Simulation summary

[PBEsol] FeTi2P2Cl2 in Cm (remark: doubtful): volume = 17.0 Å³ per atom
[PBE] ordered InAs0.75P0.25 in P-43m, #215, ε_biax = +2.4% in the (001) plane: volume = 29.4 Å³ per atom
[PBEsol] In2AlBSb4 in Cm, #8: volume = 28.4 Å³ per atom
[GFN1-xTB (tight binding)] gallium indium phosphide GaIn6P7 in R3m, #160, ε_biax = -0.8% in the (0001) plane: volume = 25.6 Å³ per atom
[PET-OMat-S+D3(BJ) (machine-learned potential)] barium iron hafnium oxide BaFe2HfO6 in R3, #146, ε_biax = -1.2% in the (0001) plane: volume = 12.4 Å³ per atom
[PET-MAD-S 1.6 (machine-learned potential)] ordered Ge0.25Si0.75O2 in C2/m, #12, ε_biax = +1% in the (010) plane: volume = 8.3 Å³ per atom
[PBE+D3(BJ)] Ga2SeS in P3m1, +2% uniaxial strain along [1-100]: volume = 23.4 Å³ per atom
[MACE-MPA-0 (machine-learned potential)] Pb2LaNbO6 in Pmm2, -2% uniaxial strain along [001]: volume = 18.0 Å³ per atom